Calculated properties

| formula | space group | system | theory | remark | result |
|---|---|---|---|---|---|
| CaCH2Se3Cl | C2/m, no. 12 | - | PBEsol | - | average DOS within approximately ±0.4 eV of the Fermi level 0.214 states/eV per atom |
| WMo7Ir5Pt3 | Pm, no. 6 | +2% uniaxial strain along [001], other dimensions held | r²SCAN+rVV10 | - | average DOS within approximately ±0.4 eV of the Fermi level 0.577 states/eV per atom; E_strained − E_unstrained 9.958 meV/atom; tension-positive uniaxial stress 10.60 GPa |
| Pb3CdSn2Te6 | Cmmm, no. 65 | - | r2SCAN | doubtful | average DOS within approximately ±0.4 eV of the Fermi level 0.073 states/eV per atom |
| Pb3Ta3C4Ge2 | P3m1, no. 156 | - | r2SCAN | - | average DOS within approximately ±0.4 eV of the Fermi level 0.423 states/eV per atom |
| Mo3ReS8 | Pmm2, no. 25 | +0.5% uniaxial strain along [010] | GFN1-xTB (tight binding) | doubtful: it relaxed to a cell whose proportions differ from the given one's by over 8% | average DOS within approximately ±0.4 eV of the Fermi level 0.229 states/eV per atom; E_strained − E_unstrained 0.098 meV/atom; tension-positive uniaxial stress 0.388 GPa |
| WCu5 | P6322 | at 9 GPa | WC | - | average DOS within approximately ±0.4 eV of the Fermi level 0.624 states/eV per atom |
| ordered Zr0.5Ti0.5Nb2N3 | C2, no. 5 | - | r2SCAN | - | average DOS within approximately ±0.4 eV of the Fermi level 0.358 states/eV per atom |
| C14 NbFe2 | - | -1.5% biaxial strain in the (0001) plane | PBE | doubtful | average DOS within approximately ±0.4 eV of the Fermi level 1.242 states/eV per atom; spin polarization around the Fermi energy 4.35 %; largest atomic spin magnetic moment 1.016 μB |
| CaMg14Nb | P-6m2 | +0.8% biaxial strain in the (0001) plane | PBE | - | average DOS within approximately ±0.4 eV of the Fermi level 0.614 states/eV per atom |
| HfZrNb2O8 | Amm2 | +2% biaxial strain in the (001) plane | PBEsol | doubtful: the average over energy may be far from the value at the Fermi level itself, and can even change the other way | average DOS within approximately ±0.4 eV of the Fermi level 0.552 states/eV per atom |
| ordered Hf0.5Ti0.5Se2 | Pmmn, no. 59 | at 5 GPa | PBE | - | average DOS within approximately ±0.4 eV of the Fermi level 0.238 states/eV per atom |
| Ta6WSi7 | C2/m, no. 12 | - | r2SCAN | - | average DOS within approximately ±0.4 eV of the Fermi level 0.335 states/eV per atom |
| W3ReS6Se2 | P3m1, no. 156 | - | LDA | - | average DOS within approximately ±0.4 eV of the Fermi level 0.208 states/eV per atom |
| TiZrCrN3 | P3m1, no. 156 | - | AM05 | - | average DOS within approximately ±0.4 eV of the Fermi level 0.378 states/eV per atom; largest atomic spin magnetic moment 2.240 μB |
| NbTi3O8 | Pmm2, no. 25 | +1.2% biaxial strain in the (010) plane | r2SCAN | doubtful | average DOS within approximately ±0.4 eV of the Fermi level 0.318 states/eV per atom |
| NbW2TiSe8 | P3m1, no. 156 | - | PBE | - | average DOS within approximately ±0.4 eV of the Fermi level 0.334 states/eV per atom |